Computed values

ZnAgIn<sub>2</sub> [No. 99] was studied in vdW-DF2, where its density of electronic states g(E) within roughly 0.2 eV on either side of the Fermi level equals 0.518 states/eV per atom. Ir<sub>3</sub>Cr [No. 221] (+1.5% (110) biaxial strain) was studied in LAK, where its density of electronic states g(E) within roughly 0.2 eV on either side of the Fermi level equals 0.657 states/eV per atom, its Fermi-surface average of v<sub>F</sub> equals 5.887 10⁵ m/s, its degree of spin polarisation around E<sub>F</sub> equals 42.78 % and its highest spin moment of any atom equals 2.715 μ_B. Ti3S5Te [P31m] was studied in rSCAN, where its density of electronic states g(E) within roughly 0.2 eV on either side of the Fermi level equals 0.161 states/eV per atom. Zn<sub>2</sub>ZrMg [No. 38] was studied in LDA, where its density of electronic states g(E) within roughly 0.2 eV on either side of the Fermi level equals 0.574 states/eV per atom and its Fermi-surface average of v<sub>F</sub> equals 4.345 10⁵ m/s. Within optB88-vdW, Rh<sub>3</sub>BaB<sub>2</sub> [No. 191] (+1% (0001) biaxial strain) is found to have a density of electronic states g(E) within roughly 0.2 eV on either side of the Fermi level of 0.303 states/eV per atom, an energy difference ΔE with respect to the unstrained lattice of 3.123 meV per atom and a mean in-plane stress (negative in compression) of 3.565 GPa. Within HISS+SOC, Ta [No. 229] (under uniaxial strain of +1% in the [001] direction) is found to have a density of electronic states g(E) within roughly 0.2 eV on either side of the Fermi level of 1.019 states/eV per atom and a Fermi-surface average of v<sub>F</sub> of 6.948 10⁵ m/s. Ir3PtAl4 [P4/mmm] was studied in LDA, where its density of electronic states g(E) within roughly 0.2 eV on either side of the Fermi level equals 0.196 states/eV per atom. Within PBEsol, Co<sub>7</sub>Ag [No. 123] (remark: doubtful: two programs disagree under PBEsol) is found to have a density of electronic states g(E) within roughly 0.2 eV on either side of the Fermi level of 1.139 states/eV per atom and a degree of spin polarisation around E<sub>F</sub> of -73.15 %.